Calculated properties

* full-Heusler MnRh<sub>2</sub>Si: OFR2 DOS near E<sub>F</sub> (about ±0.2 eV) 0.437 states/eV per atom, Fermi-surface average of v<sub>F</sub> 4.262 10⁵ m/s, spin polarisation in the vicinity of the Fermi level 24.41 %, highest spin moment of any atom 3.701 Bohr magnetons
* Al3 Co1 Nb2 in R-3m: DFT-LDA DOS near E<sub>F</sub> (about ±0.2 eV) 0.814 states/eV per atom